{"formula": "Pd adatom on a free-standing InSe monolayer containing a single top-layer Se vacancy", "xc": "HSE06+rVV10 on r2SCAN+rVV10 geometries", "remark": "not checked against measurements; a trap on the path costs more to leave; from below, a trap on the path costs more to leave", "crossing barrier from the upper face to the lower face, with the landed adatom as initial state [eV]": 1.46, "out-of-plane diffusion barrier across the sheet from the bottom side, from the landing site [eV]": 0.14}
{"formula": "the reactant complex of the gas-phase oxidative addition Ru(dmbd)(CO)2 + CH3OH → RuH(CH3O)(dmbd)(CO)2", "case": "singlet; dmbd: 2,3-dimethylbutadiene", "xc": "r2SCAN-D4//ωB97X-D3(BJ)", "remark": "not checked against measurements", "ΔH_298 with respect to the isolated reactants [kJ mol⁻¹]": -69.9}
{"formula": "InGaZnO₄ in a low-density amorphous state at 4.75 g/cm³", "case": "O atom (bonded to 1 In and 2 Ga at 1.85 to 2.12 Å), no defects, quench #4", "xc": "r2SCAN with semicore states", "remark": "such values missed their lab check; a learned potential made the glass", "¹⁷O QCC (C_Q) [MHz]": 5.50}
{"formula": "intermediate species in the vapor-phase ligand exchange of RhCl(PF₃)₂ with SiH₂Cl₂ producing RhH(PF₃)₂ and SiHCl₃", "case": "singlet state, reacting bonds present: old Rh–Cl and new Rh–H only", "xc": "ωB97X-D3(BJ)", "length of the Rh–Cl bond that is cleaved in the reaction [angstrom]": 2.30, "Rh–Cl Mayer BO (bond cleaved in the reaction)": 0.87, "length of the Si–H bond that is cleaved in the reaction [angstrom]": 2.11, "Si–H Mayer BO (bond cleaved in the reaction)": 0.19, "d(Rh–H) for the bond formed by the reaction [angstrom]": 1.59, "MBO of the Rh–H bond that forms in the reaction": 0.74}
{"formula": "clean copper (111) surface", "case": "reaction C2H5S* + H2O → EtSH + OH* at a full inhibitor layer of ethanethiol (bound by EtSH → C2H5S* + ½ H2; 6.1 per nm²), simulation cell cross-section 1.48 nm²", "xc": "RPBE//r2SCAN+rVV10", "remark": "r2SCAN+rVV10 missed its lab check on layers' densities and losses; a lower path may exist", "activation barrier relative to the adsorbed state [eV]": 1.68, "ΔE‡ relative to the separated reactants [eV]": 1.73}
{"formula": "thermal ALD cycle Mo(CH₂CHCHCH₂)₃ / purge / H₂ / purge for Mo on Mo(110)", "case": "doses: 10 Pa for 2 s then 100 Pa for 10 s, with 5 s purges", "xc": "a mean-field microkinetic model on rev-vdW-DF2 (worse than guessing on published processes)", "remark": "this model missed its lab check; the precursor already loosens a ligand as it lands; the model has no sink for the precursor's carbon, so any that stays limits growth; no growth of Mo, with solid MoC favoured; that may be false, as this functional puts deposition too far uphill; not yet steady", "net Mo atom uptake per ALD cycle at 100 °C [atoms/nm²]": 0.00}
{"formula": "the gas-phase reaction WBr3 → WBr2 + Br", "xc": "a collision-limit estimate on PBE0-D3(BJ) with Lindemann falloff", "remark": "not checked against measurements; a ground state's spin is unsure", "upper-limit log10 k (k in s⁻¹) at 300 °C with 100 Pa of N₂ as bath gas": -19.4}
{"formula": "diamond cubic Si", "case": "(B_Si–Au_Si) defect complex, charge 0, spin 1, about C1 symmetry, nucleus: Au with 1 B at 2.27 Å and 3 Si at 2.47 to 2.49 Å, part of the defect, 2.27 Å from the atom with the most spin", "xc": "DD-PBE0 on HSE06 geometries", "remark": "transition-metal guests' couplings missed their lab check; the ground state is unsure; the orbital term is left out, and may be large", "¹⁹⁷Au Fermi contact term a_iso [MHz]": 13.1, "¹⁹⁷Au anisotropic hyperfine coupling b (A∥ = a + 2b) [MHz]": -7.96}
{"formula": "hydroxylated (1̄11) facet of monoclinic HfO₂ carrying 2.3 terminal OH per nm², 2.3 bridging OH per nm² and 2.3 H₂O per nm²", "case": "etch step *Hf + *OH + HF(g) + NH3(g) → *Hf-F + H2O(g) + NH3(g) (HF turning OH into H2O, with NH3 as the proton's relay), 1.31 nm^2 surface supercell", "xc": "r2SCAN+rVV10", "remark": "the saddle covers only a later part of the step", "TS Bader partial charge on the reacting O atom [e]": -1.28, "TS Bader partial charge on the reacting F atom [e]": -0.78, "TS Bader partial charge on the reacting N atom [e]": -1.15}
{"formula": "bare Ru(0001)", "case": "reaction Ru(tmm)(CO)3 → Ru(tmm)(CO)2* + CO* (Ru(tmm)(CO)3 = tricarbonyl(trimethylenemethane)ruthenium) at a full inhibitor layer of trimethoxy(propyl)silane (bound by Si(nPr)(OMe)3 → SiC6H15O3* + ½ H2; 1.9 per nm²), 1.57 nm² cell", "xc": "optB88-vdW//r2SCAN+rVV10", "remark": "not checked against measurements; the inhibitors move aside, over an unknown barrier", "ΔE, separated reactants → adsorbed products [eV]": -1.45}
{"formula": "structurally reorganized variant of NH₂- and NH-bearing amorphous Si₃N₄", "case": "one impact of a neutral 15 eV Ar atom, incident along the normal, aimed at a point 0.1 Å from the highest Si atom, on a line that passes 0.60 Å from H 0.7 Å above the top and 0.66 Å from N at the top, slab at 0 K", "xc": "r2SCAN molecular dynamics", "remark": "not checked against measurements; one trajectory, not a mean; a learned potential made the glass", "number of broken bonds remaining in the slab": 0.00}
{"formula": "amorphous InGaO_x (In/Ga = 2/1)", "case": "In atom (neighbours O at 2.08, 2.12, 2.17, 2.21 and 2.42 Å; nearest metal In at 3.18 Å; 2.01 Å from the defect) at an O vacancy (charge +1; the missing O was bonded to 2 In and 1 Ga; nearest metals Ga at 1.9 Å, In at 2.0 Å, In at 2.7 Å, In at 3.3 Å and In at 3.5 Å)", "xc": "r2SCAN", "remark": "not checked against measurements; a learned potential made the glass; it may ionize in a larger cell; this method's Ga and In couplings were 30 to 70% too small in two measured radicals; the isotropic part lacks core polarization; this form is never the stable one in HSE06", "¹¹⁵In Fermi contact hyperfine coupling [MHz]": 992, "principal ¹¹⁵In hyperfine coupling constant of least magnitude [MHz]": 951, "A_mid(¹¹⁵In) (hyperfine principal value of intermediate magnitude) [MHz]": 954, "largest-magnitude eigenvalue of the In-115 hyperfine matrix [MHz]": 1070}
{"formula": "ordered In₀.₁₂₅Al₀.₈₇₅N", "sg": "Cm", "case": "Au_Al defect, ordered alloy, Wyckoff position 4b, coordinated by 4 N at an average distance of 1.90 Å", "xc": "HSE06", "remark": "spin-orbit coupling matters here, and is left out; less sure for a partly filled d or f shell; a lower state may be missing; the host's gap may be too narrow", "(+/0) CTL above the VBM [eV]": 0.91, "(+/0) CTL below the CBM [eV]": 3.64, "(0/-) CTL above the VBM [eV]": 1.71, "(0/-) CTL below the CBM [eV]": 2.84}
{"formula": "gas-phase reaction SiCl3(NEt2) → SiCl3(NHEt) + C2H4", "xc": "PBE0-D3(BJ)", "remark": "not checked against measurements", "ΔH_298K for the reaction [kJ mol⁻¹]": 87.8, "reaction entropy at a temperature of 298 K and a pressure of 1 bar [J/(mol K)]": 172}
{"formula": "initially bare bixbyite In₂O₃(111) surface at hydrogen coverage of 13.5 atoms nm⁻²", "case": "1.78 nm^2 surface supercell", "xc": "r2SCAN+rVV10", "remark": "a rebuilt layer, which a real surface needn't reach; electrons probably enter the slab's conduction band, so it's sensitive to the cell and method", "mean Bader charge before the modification, lifted surface In bonded to 3 H of the added atoms [e]": 1.90, "mean q_Bader(In) after modification, lifted surface In bonded to 3 added H atoms [e]": 0.99}
{"formula": "H₂S adsorbed on α-cristobalite SiO₂(101) with 4.9 OCH₃ per nm²", "case": "molecularly adsorbed at 0.61 per nm²", "xc": "RPA@PBEsol//r2SCAN+rVV10", "remark": "not checked against measurements; distant slab atoms move, so it may depend on the cell's size", "ΔE_ads (negative means binding) [eV]": -0.20}
{"formula": "NTa", "sg": "P6̄m2", "case": "vacancy-mediated migration of silver, substituting for N, as a complex with a vacant N site", "xc": "r2SCAN", "net atomic charge of Ag from Bader analysis, lowest-energy state [e]": -0.74, "μ(Ag) in the lowest-energy state [μ_B]": 0.0, "ground-state relaxation volume [Å^3]": 15.9, "shortest Ag-Ta distance in the lowest-energy state [angstrom]": 2.39, "shortest Ag-N distance in the lowest-energy state [angstrom]": 2.68}
{"formula": "Al₃Zr₄", "sg": "P6/mmm", "case": "0.2 at% Zr above stoichiometry", "xc": "RPBE + transition-state theory with r2SCAN vibrations", "remark": "the same calculation in r2SCAN missed its lab check on diffusion in compounds; leaves out a mechanism that could be faster; a lower path may exist", "Ea(Al, ⊥ c, 300 °C) for net transport, non-tracer [eV]": 2.12, "log10 D of Al (D in cm²/s, net transport, not tracer) at 100 °C, perpendicular to the c axis": -32.1, "log10 D of Al (D in cm²/s, net transport, not tracer) at 300 °C, perpendicular to the c axis": -22.1, "log10 D of Al (D in cm²/s, net transport, not tracer) at 400 °C, perpendicular to the c axis": -19.3}
{"formula": "4H-CSi", "case": "helium hopping between interstitial positions, path: the lowest for long-range travel within one plane, charge 0", "xc": "r2SCAN", "remark": "a rival form or path lies close; not checked against measurements", "activation volume for migration (positive when the barrier increases with pressure) [Å^3]": 2.2, "∂Em/∂ε_biax in the (001) plane, tensile strain positive [meV/%]": -8, "lower limit over orientations of the slope of hopping barrier versus tensile strain, uniaxial loading along [100] [meV/%]": -58, "upper limit over orientations of the slope of hopping barrier versus tensile strain, uniaxial loading along [100] [meV/%]": 24}
{"formula": "gaseous TeH(SiMe3)", "case": "name: hydrido(trimethylsilyl)tellurium", "xc": "ωB97M-V without VV10//ωB97X-D3(BJ)", "permanent dipole moment (PDM) [D]": 1.95}
{"formula": "hydroxylated monoclinic ZrO₂(1̄11) with 4.5×10¹⁴ cm⁻² bridging OH groups", "case": "reaction (O)2Zr(C5H5)(NMe2)* + H2O → (O)2Zr(C5H5)(OH)* + HNMe2 (co-reactant's ligand exchange; following O-H* + ZrCp(NMe2)3 → O-Zr(C5H5)(NMe2)2* + HNMe2 and then O-H* + O-Zr(C5H5)(NMe2)2* → (O)2Zr(C5H5)(NMe2)* + HNMe2; the grafted Zr is bonded to three O of the surface), periodic surface cell, 1.33 nm²", "xc": "RPBE//r2SCAN+rVV10", "remark": "not checked against measurements", "E_ads before reaction (negative = bound) [eV]": -0.45, "ΔE_rxn from the separated reactants to the separated products [eV]": -1.26, "reaction energy from separated reactants to separated products, best site found [eV]": -1.26, "product-complex energy relative to the separated reactants (products adsorbed, not yet desorbed) [eV]": -1.30, "energy required to desorb the gaseous product [eV]": 0.04}
{"formula": "gas-phase reaction Ni(tmeda)Cl2 → NiCl2 + tmeda", "case": "tmeda: tetramethylethylenediamine", "xc": "a collision-limit estimate on ωB97M(2)//PBE0-D3(BJ) with Lindemann falloff", "remark": "not checked against measurements", "upper-limit log10 k (k in s⁻¹) at 300 °C with 100 Pa of N₂ as bath gas": -3.0}
{"formula": "wurtzite-type AlN with zinc substituted on 25% and zirconium on 25% of the cation sites", "case": "0 GPa, Al₂₄Zn₁₂Zr₁₂N₄₈ quasirandom supercell, single configuration", "xc": "r2SCAN+rVV10", "mean Al charge state from Bader partitioning, positive for electron loss [e]": 2.49, "mean Zn charge state from Bader partitioning, positive for electron loss [e]": 1.09, "mean Zr charge state from Bader partitioning, positive for electron loss [e]": 2.30, "mean N charge state from Bader partitioning, positive for electron loss [e]": -2.09}
{"formula": "amorphous Ga2O3", "case": "O atom (bonded to 3 Ga; 3.03 Å from the defect) at an O vacancy (charge 0; the missing O was bonded to 3 Ga; nearest metals Ga at 1.6 Å, Ga at 1.6 Å, Ga at 1.9 Å, Ga at 3.4 Å and Ga at 3.5 Å)", "xc": "LAK on r2SCAN geometries", "remark": "such values missed their lab check; a learned potential made the glass", "¹⁷O QCC (C_Q) [MHz]": 4.68}
{"formula": "H adlayer on the Al-terminated Al₃Ta(110) surface", "case": "cell cross-section 1.4 nm^2", "xc": "optB88-vdW//rev-vdW-DF2", "remark": "not checked against measurements; at best metastable in rev-vdW-DF2; lies above a mixture of thinner and denser layers in rev-vdW-DF2", "mean energy of formation per adsorbate from H₂(g) at 21.5 per nm² [eV]": -0.03}
{"formula": "non-crystalline In–Ga–Zn oxide with [In]:[Ga]:[Zn] = 1:1:2", "case": "O atom (bonded to 2 In and 1 Zn at 1.95 to 2.14 Å), no defects, quench #3", "xc": "HSE06 on r2SCAN geometries", "remark": "such values missed their lab check; a learned potential made the glass", "¹⁷O QCC (C_Q) [MHz]": 4.18}
{"formula": "rutile-phase TiO₂ containing 2 Al in place of Ti and 1 vacant O site per 16 formula units", "case": "Cm configuration, lowest in energy of those found, (110) film with in-plane lattice 50% of the way from unstrained to MoO₂-matched, axes in the ideal rutile setting, b ≥ a", "xc": "PBEsol on r2SCAN+rVV10 geometries", "remark": "not checked against measurements; the rutile cell can't hold a distortion that may lower it; for one orientation of the dopants", "a-axis Born effective charge averaged over the O atoms [e]": -2.64, "avg. O Born effective charge (BEC, bb component) [e]": -2.64, "average c-axis Born charge of oxygen [e]": -3.43}
{"formula": "gas-phase dissociative electron attachment e⁻ + Mo(CO)4(PMe3) → Mo(CO)3(PMe3)⁻ + CO", "xc": "ωB97M-V//ωB97X-D3(BJ)", "remark": "not checked against measurements", "minimum energy thermochemically required for the reaction at 0 K [eV]": 0.68}
{"formula": "a-Al₂O₃ slab with 7.2 surface OH per nm²", "case": "reaction O-H* + GeH4 → O-GeH3* + H2, 10 Pa gas pressure, 1.11 nm² cell", "xc": "transition-state theory on rev-vdW-DF2//r2SCAN+rVV10", "remark": "this method missed its lab check on sticking probabilities; a higher saddle may lie on the way; a lower path may exist; includes a surface proton's move; one patch of a glass that a learned potential made; other bonds change too; the slab has a lower form", "log10 of the net rate per site in s⁻¹ at 150 °C, ignoring competing reactions": -14.9, "log10 of the net rate per site in s⁻¹ at 250 °C, ignoring competing reactions": -11.9, "log10 of the net rate per site in s⁻¹ at 350 °C, ignoring competing reactions": -9.9, "log10 of the net rate per site in s⁻¹ at 450 °C, ignoring competing reactions": -8.4}
{"formula": "hydroxyl-covered wurtzite-type ZnO(0001) bearing 5.6 bridge-bonded OH groups per square nanometer", "case": "Cl atom (in AlCl2; bonded to Al, and to Zn of the surface) of the adsorbed product of the step O-H* + AlCl3 → O-AlCl2* + HCl, adsorbate coverage of 0.92 per nm²", "xc": "HSE06 ΔSCF on r2SCAN+rVV10 geometries", "remark": "not checked against measurements; the slab has an unscreened polarization field; the product may have lower forms", "Cl 2p3/2 binding energy minus that of Cl bonded to Al in gaseous AlCl₃ [eV]": -3.75}
{"formula": "amorphous InGaO_x (In/Ga = 1/2)", "case": "In atom (bonded to 6 O; 3.66 Å from the defect) at an O vacancy holding one H (charge +1; as H on metal; the missing O was bonded to 2 In and 1 Ga; nearest metals Ga at 1.9 Å, In at 2.2 Å, In at 2.4 Å, Ga at 3.0 Å and Ga at 3.4 Å)", "xc": "r2SCAN", "remark": "not checked against measurements; a learned potential made the glass; without the cell's charged background, about 0.2 eV higher per unit of positive charge; with the core hole its sign may differ", "initial-state indium 1s core-electron binding energy minus its mean value in the film without defects [eV]": 0.28, "initial-state contribution to the In 1s binding energy shift, referenced to the same atom with no defect present [eV]": -0.23}
{"formula": "substitutional Cu on the Zr site in amorphous Zr₆₁Ni₃₉", "case": "avg. over sites", "xc": "r2SCAN", "remark": "a learned potential made the glass", "Bader partial charge of copper [e]": -0.48, "atomic volume of Cu from Bader analysis [Å^3]": 16.3, "μ(Cu) [μ_B]": 0.0, "minimum interatomic distance to Cu [angstrom]": 2.50}